{"formula": "Sc4AlN4", "sg": "No. 139", "xc": "GGA-PBEsol", "incompressibility [GPa]": 189}
{"formula": "Hg4ZnBr10", "sg": "No. 166", "xc": "r2SCAN+rVV10", "incompressibility [GPa]": 22}